Calculated properties

SiO2(101) (α-cristobalite, 4.9 single silanols/nm²), reaction Al-O-H* + Sn(NMe2)4 → Al-O-Sn(NMe2)3* + HNMe2 (next cycle's ligand exchange; following O-H* + AlMe3 → O-AlMe2* + CH4 and then O-AlMe2* + H2O → O-AlMe(OH)* + CH4 and then O-AlMe(OH)* + H2O → O-Al(OH)2* + CH4; the grafted Al is bonded to one O and one OH of the surface), 1.63 nm² cell by RPBE//r2SCAN+rVV10 (remark: not checked against measurements; includes a rearrangement of the surface; the starting surface has a lower form) -> adsorption energy before reaction (negative if bound) -0.05 eV